Simulation summary

r2SCAN+rVV10 on rescaled PBEsol geometries gives Pt (354) (space group Fm-3m) (unreconstructed, vicinal to (111)) (remark: not checked against measurements) a workfunction of 5.6 eV. Measurements on Pt (fcc, Fm-3m) find a work function of 5.32 eV.

DFT (r2SCAN) predicts that decohesion at a (111) layer of yttrium atoms substituting for iridium in Ir (space group Fm-3m) (3.91 Y per nm² or 1 per 4 primitive cells of the plane, neutral cell, cut between atomic planes 2.22 Å apart, with Y on the relaxed surface after cleaving) has a workfunction (of the face with Y) of 3.2 eV.